{"compound": "ordered ZnS0.5Te0.5", "space_group": "P3m1", "system": "(0001) in-plane biaxial strain of +1%", "method": "PET-OMat-S (machine-learned potential)", "energy relative to the unstrained cell [meV/atom]": 1.528, "mean in-plane stress, positive in tension [GPa]": 0.989}
{"compound": "zinc selenide (ZnSe)", "system": "(001) biaxial strain, ε_∥ = +2%, ε_⊥ = 0", "method": "GGA-PBEsol", "energy relative to the unstrained cell [meV/atom]": 6.273, "mean in-plane stress, positive in tension [GPa]": 2.576}
{"compound": "AlB3N4", "space_group": "P-4m2", "system": "(100) in-plane biaxial strain of -0.75%", "method": "GFN1-xTB (tight binding)", "energy relative to the unstrained cell [meV/atom]": 1.776, "mean in-plane stress, positive in tension [GPa]": -5.255}
{"compound": "lonsdaleite silicon", "system": "(10-10) in-plane biaxial strain of -1.5%", "method": "WC", "energy relative to the unstrained cell [meV/atom]": 6.083, "mean in-plane stress, positive in tension [GPa]": -3.254}
{"compound": "SnGeSi4", "space_group": "I-4m2", "system": "(001) in-plane biaxial strain of +4.5%", "method": "GGA-PBEsol", "energy relative to the unstrained cell [meV/atom]": 34.92, "mean in-plane stress, positive in tension [GPa]": 5.216}
{"compound": "D022 titanium trialuminide", "system": "(001) in-plane biaxial strain of +0.75%", "method": "SevenNet-l3i5 (machine-learned potential)", "energy relative to the unstrained cell [meV/atom]": 1.129, "mean in-plane stress, positive in tension [GPa]": 1.507}
{"compound": "HfSiC2", "space_group": "P3m1", "system": "+3% uniaxial strain along [1-100], other dimensions held", "method": "LDA", "energy relative to the unstrained cell [meV/atom]": 10.08, "uniaxial stress, positive in tension [GPa]": 8.364}
{"compound": "zinc-blende AlP", "space_group": "F-43m", "system": "+1.6% biaxial strain in the (110) plane, other dimensions held", "method": "WC", "energy relative to the unstrained cell [meV/atom]": 6.511, "mean in-plane stress, positive in tension [GPa]": 3.155}
{"compound": "SnSi5", "space_group": "I-4m2", "system": "(001) in-plane biaxial strain of +3%", "method": "PET-MAD-S 1.6 (machine-learned potential)", "energy relative to the unstrained cell [meV/atom]": 15.24, "mean in-plane stress, positive in tension [GPa]": 3.549}
{"compound": "AlBP2", "space_group": "P3m1", "system": "uniaxial strain ∥ [1-100]: +1.5%", "method": "r²SCAN", "energy relative to the unstrained cell [meV/atom]": 2.067, "uniaxial stress, positive in tension [GPa]": 2.785}
{"compound": "YAlN2", "space_group": "P3m1", "system": "+2% biaxial strain in the (0001) plane", "method": "PET-OMat-S (machine-learned potential)", "energy relative to the unstrained cell [meV/atom]": 5.784, "mean in-plane stress, positive in tension [GPa]": 3.160}
{"compound": "titanium orthosilicate (TiSiO4)", "space_group": "I-4m2", "system": "uniaxial strain ∥ [110]: +1.2%", "method": "PET-OMat-S (machine-learned potential)", "energy relative to the unstrained cell [meV/atom]": 0.983, "uniaxial stress, positive in tension [GPa]": 2.570}
{"compound": "AlB2N2P", "space_group": "P3m1", "system": "(0001) in-plane biaxial strain of -1.5%", "method": "LAK", "energy relative to the unstrained cell [meV/atom]": 7.015, "mean in-plane stress, positive in tension [GPa]": -7.797}
{"compound": "ordered Mg0.5Zn0.5S0.5Se0.5", "space_group": "P3m1", "system": "(0001) in-plane biaxial strain of -0.5%", "method": "PET-OMat-S (machine-learned potential)", "energy relative to the unstrained cell [meV/atom]": 0.358, "mean in-plane stress, positive in tension [GPa]": -0.496}
{"compound": "zinc-blende ZnS", "space_group": "F-43m", "system": "uniaxially strained by -2.4% along [111], zero transverse strain", "method": "PET-OMAD-S (machine-learned potential)", "energy relative to the unstrained cell [meV/atom]": 4.879, "uniaxial stress, positive in tension [GPa]": -3.431}
{"compound": "AlB2-type titanium diboride", "system": "(0001) in-plane biaxial strain of -1.5%", "method": "PET-MAD-S 1.6 (machine-learned potential)", "energy relative to the unstrained cell [meV/atom]": 7.170, "mean in-plane stress, positive in tension [GPa]": -9.236}